Within RPBE, orthorhombic CdTbCsSe3 in Cmcm is found to have a formation energy from the elements of -1.3 eV atom⁻¹.

MoI2 in Cmce was studied in hybrid DFT (HSE06) (remark: it relaxed far from the starting structure), where its formation energy from the elements equals -0.5 eV atom⁻¹. As measured, it has a formation enthalpy of -105 kJ/mol.